{"compound": "monoclinic HfO2", "space_group": "P21/c", "system": "C on O's site next to S on O's site, in its lowest form at each charge", "method": "DD-r²SCAN", "remark": "the supercell may bias an open shell's anisotropy; not checked against measurements", "linear strain dependence of the formation energy under in-plane biaxial tension on (001), defect charge +1, Fermi level pinned at the valence band edge [meV/%]": -252, "strain derivative of the defect formation energy under uniaxial tension along [100], charge state +1, Fermi level at the VBM [meV/%]": -38}
{"compound": "quartz (silicon(IV) oxide)", "space_group": "P3₂21", "system": "Hf–Cu complex (Hf_Si–Cuᵢ), most stable geometry for each charge state", "method": "DD-r²SCAN", "remark": "the supercell may bias an open shell's anisotropy; not checked against measurements", "linear strain dependence of the formation energy under in-plane biaxial tension on (001), defect charge +2, Fermi level pinned at the valence band edge [meV/%]": -101, "dE_f/dε for uniaxial stress ∥ [100] (ε > 0 in tension, q = +2, EF = E_VBM, min. over orientations) [meV/%]": -139, "maximum strain derivative of the defect formation energy over orientations, uniaxial tension along [100], charge state +2, Fermi level at the VBM [meV/%]": 39}
{"compound": "corundum (aluminum(III) oxide)", "system": "interstitial Rh (Rhᵢ), most stable geometry for each charge state", "method": "HSE06", "remark": "the supercell may bias an open shell's anisotropy; not checked against measurements", "linear strain dependence of the formation energy under in-plane biaxial tension on (001), defect charge +2, Fermi level pinned at the valence band edge [meV/%]": -143, "dE_f/dε for uniaxial stress ∥ [100] (ε > 0 in tension, q = +2, EF = E_VBM, min. over orientations) [meV/%]": -77, "maximum strain derivative of the defect formation energy over orientations, uniaxial tension along [100], charge state +2, Fermi level at the VBM [meV/%]": -36}
{"compound": "bixbyite In2O3", "space_group": "Ia-3", "system": "Ag on In's site, in its lowest form at each charge", "method": "DD-r²SCAN", "remark": "the supercell may bias an open shell's anisotropy; not checked against measurements", "minimum dE_f/dε over defect orientations for biaxial tensile strain in the (001) plane, q = +1, EF at the VBM [meV/%]": -5, "maximum dE_f/dε over defect orientations for biaxial tensile strain in the (001) plane, q = +1, EF at the VBM [meV/%]": 46, "dE_f/dε for uniaxial stress ∥ [110] (ε > 0 in tension, q = +1, EF = E_VBM, min. over orientations) [meV/%]": -14, "maximum strain derivative of the defect formation energy over orientations, uniaxial tension along [110], charge state +1, Fermi level at the VBM [meV/%]": 46}
{"compound": "rutile germanium(IV) oxide", "system": "Ir dopant on a Ge site (IrGe), most stable geometry for each charge state", "method": "HSE06", "remark": "the supercell may bias an open shell's anisotropy; not checked against measurements", "linear strain dependence of the formation energy under in-plane biaxial tension on (001), defect charge +1, Fermi level pinned at the valence band edge [meV/%]": -32, "strain derivative of the defect formation energy under uniaxial tension along [100], charge state +1, Fermi level at the VBM [meV/%]": -9}
{"compound": "hafnon (hafnium(IV) silicate)", "system": "Co dopant on a Hf site (CoHf), most stable geometry for each charge state", "method": "HSE06", "remark": "the supercell may bias an open shell's anisotropy; not checked against measurements", "linear strain dependence of the formation energy under in-plane biaxial tension on (001), defect charge -2, Fermi level pinned at the valence band edge [meV/%]": -6, "dE_f/dε for uniaxial stress ∥ [100] (ε > 0 in tension, q = -2, EF = E_VBM, min. over orientations) [meV/%]": -10, "maximum strain derivative of the defect formation energy over orientations, uniaxial tension along [100], charge state -2, Fermi level at the VBM [meV/%]": 4}
{"compound": "beta-trisilicon tetranitride", "space_group": "P6₃/m", "system": "C–Ti complex (CSi–TiSi), most stable geometry for each charge state", "method": "r²SCAN", "remark": "the supercell may bias an open shell's anisotropy; not checked against measurements", "linear strain dependence of the formation energy under in-plane biaxial tension on (001), defect charge +1, Fermi level pinned at the valence band edge [meV/%]": -153, "dE_f/dε for uniaxial stress ∥ [100] (ε > 0 in tension, q = +1, EF = E_VBM, min. over orientations) [meV/%]": -149, "maximum strain derivative of the defect formation energy over orientations, uniaxial tension along [100], charge state +1, Fermi level at the VBM [meV/%]": 85}
{"compound": "rutile SnO2", "space_group": "P42/mnm", "system": "Hg on Sn's site, in its lowest form at each charge", "method": "DD-r²SCAN", "remark": "the supercell may bias an open shell's anisotropy; not checked against measurements", "slope of the defect formation energy versus biaxial strain in the (001) plane (tensile positive) for charge state 0 [meV/%]": -44, "dE_f/dε (uniaxial stress ∥ [100], tensile ε > 0, q = 0) [meV/%]": -9}
{"compound": "bixbyite yttrium sesquioxide", "system": "vanadium dopant on an Y site, most stable geometry for each charge state", "method": "r²SCAN", "remark": "the supercell may bias an open shell's anisotropy; not checked against measurements", "minimum dE_f/dε over defect orientations for biaxial tensile strain in the (001) plane, q = +1, EF at the VBM [meV/%]": 111, "maximum dE_f/dε over defect orientations for biaxial tensile strain in the (001) plane, q = +1, EF at the VBM [meV/%]": 147, "dE_f/dε for uniaxial stress ∥ [110] (ε > 0 in tension, q = +1, EF = E_VBM, min. over orientations) [meV/%]": 41, "maximum strain derivative of the defect formation energy over orientations, uniaxial tension along [110], charge state +1, Fermi level at the VBM [meV/%]": 59}
{"compound": "monoclinic zirconium(IV) oxide", "space_group": "P2₁/c", "system": "Nb–vacancy complex (NbZr–VO), most stable geometry for each charge state", "method": "r²SCAN", "remark": "the supercell may bias an open shell's anisotropy; not checked against measurements", "slope of the defect formation energy versus biaxial strain in the (001) plane (tensile positive) for charge state 0 [meV/%]": 36, "dE_f/dε (uniaxial stress ∥ [100], tensile ε > 0, q = 0) [meV/%]": 11}
{"compound": "cubic Sc2O3", "space_group": "Ia-3", "system": "Al on Sc's site next to a vacancy of O, in its lowest form at each charge", "method": "HSE06", "remark": "the supercell may bias an open shell's anisotropy; not checked against measurements", "minimum dE_f/dε over defect orientations for biaxial tensile strain in the (001) plane, q = +1, EF at the VBM [meV/%]": 64, "maximum dE_f/dε over defect orientations for biaxial tensile strain in the (001) plane, q = +1, EF at the VBM [meV/%]": 113, "dE_f/dε for uniaxial stress ∥ [110] (ε > 0 in tension, q = +1, EF = E_VBM, min. over orientations) [meV/%]": 17, "maximum strain derivative of the defect formation energy over orientations, uniaxial tension along [110], charge state +1, Fermi level at the VBM [meV/%]": 66}
{"compound": "β-Ga2O3", "space_group": "C2/m", "system": "Be on Ga's site next to Fe on Ga's site, in its lowest form at each charge", "method": "HSE06", "remark": "the supercell may bias an open shell's anisotropy; not checked against measurements", "linear strain dependence of the formation energy under in-plane biaxial tension on (001), defect charge +1, Fermi level pinned at the valence band edge [meV/%]": 248, "strain derivative of the defect formation energy under uniaxial tension along [100], charge state +1, Fermi level at the VBM [meV/%]": 65}
{"compound": "cuprite red copper oxide", "system": "Na–H complex (Na_Cu–Hᵢ), most stable geometry for each charge state", "method": "HSE06", "remark": "the supercell may bias an open shell's anisotropy; not checked against measurements", "min. slope of formation energy vs. (001) biaxial tensile strain across orientational variants of the defect, charge 0 [meV/%]": -36, "largest (most positive or least negative) strain derivative of the formation energy among defect orientations, (001) biaxial tension, q = 0 [meV/%]": 8, "rate of change of the formation energy with uniaxial-stress tensile strain along [110], q = 0, lowest value over orientations [meV/%]": -22, "maximum ∂E_form/∂ε over orientations, uniaxial tension along [110] with lateral relaxation, charge state 0 [meV/%]": 18}
{"compound": "rhombohedral lanthanum aluminium oxide", "space_group": "R3̄c", "system": "Co dopant on an Al site (CoAl), most stable geometry for each charge state", "method": "DD-r²SCAN", "remark": "rough, as the host's stress is far from linear; the supercell may bias an open shell's anisotropy; not checked against measurements", "linear strain dependence of the formation energy under in-plane biaxial tension on (001), defect charge -1, Fermi level pinned at the valence band edge [meV/%]": -208, "strain derivative of the defect formation energy under uniaxial tension along [100], charge state -1, Fermi level at the VBM [meV/%]": -49}
{"compound": "hafnium zirconate", "space_group": "Pc", "system": "N–Sc complex (NO–ScHf), ordered phase of the alloy, minimum-energy defect configuration at each q", "method": "DD-r²SCAN", "remark": "the supercell may bias an open shell's anisotropy; not checked against measurements", "linear strain dependence of the formation energy under in-plane biaxial tension on (001), defect charge +1, Fermi level pinned at the valence band edge [meV/%]": -30, "strain derivative of the defect formation energy under uniaxial tension along [100], charge state +1, Fermi level at the VBM [meV/%]": 26}